Computed values

Formula & Space group & System & Theory & Result & experiment \\
\hline
CoAgGe2 & Pmn21 & at 3 GPa & PBEsol & lattice parameter a 3.355 angstrom; unit-cell edge length b 5.759 angstrom; c 6.135 angstrom; ρ_calc 8.743 g/cm³; mean nearest-neighbor separation 2.393 angstrom; minimum first-shell coordination distance d_min of Ag 2.437 angstrom & - \\
In1 Li1 Se1 & C2/m & at 4 GPa & SCAN & density of electronic states g(E) within roughly 0.4 eV on either side of the Fermi level 0.136 states/eV per atom & - \\
Sn1 Te4 Ti1 & P2/m & at 4 GPa & PBE & density of electronic states g(E) within roughly 0.2 eV on either side of the Fermi level 0.516 states/eV per atom & - \\
Ge2BiSb3Te8 & Cm & -0.8% uniaxial strain along [100] & PBEsol & first-shell Ge bond distance (max.) 3.381 angstrom; mean strain normal to the load axis 0.200 % & - \\
tin(IV) oxide & Fd-3m & at 1.5 GPa & revPBE & electron band mass 0.23 m₀ & SnO2 (P42/mnm) at ambient pressure: electron mass 0.3 m_e (density-of-states) \\
VFe & Pm-3m & -1% biaxial strain in the (001) plane & LDA & density of electronic states g(E) within roughly 0.2 eV on either side of the Fermi level 1.507 states/eV per atom; ⟨vF⟩ 2.562 10⁵ m/s; spin polarization P close to the Fermi level 56.52 %; largest atomic spin magnetic moment 0.716 Bohr magnetons & unstrained VFe (Pm-3m): ordered moment 0.9 μB (for Fe, ordered alloy, sublattice average, slight atomic disorder, neutron diffraction) \\
Al2 Ni1 Ru1 & P4/mmm & +2% biaxial (110) strain at constant perpendicular cell length & PBEsol & density of electronic states g(E) within roughly 0.2 eV on either side of the Fermi level 0.360 states/eV per atom; ⟨vF⟩ 5.201 10⁵ m/s; strain energy per atom 13.44 meV atom⁻¹; mean biaxial stress (tension positive) 8.400 GPa & - \\
GaAl3As4 & Pm & - & PBEsol+D3(BJ) & directionally averaged hole effective mass (harmonic mean) 0.206 m₀ & - \\
Ge1 O4 Si1 & Fmmm & at 6 GPa & HSE06@PBE & calculated band gap Eg 5.97 eV & - \\
WMoN2 & P3m1 & +1.5% uniaxial strain along [0001] & PBEsol & mean strain normal to the load axis -0.603 % & - \\
Cr1 Pt3 Si4 & R3 & - & PBEsol & cell volume per atom 13.5 Å³ per atom & - \\
In1 Sb1 Se2 Te1 & - & 2D sheet & PBEsol & mean nearest-neighbor separation 2.805 angstrom; thickness between the outermost atoms 6.806 angstrom; lattice parameter a 4.077 angstrom; ⟨d⟩ from the In site to its 6 NNs 2.886 angstrom & - \\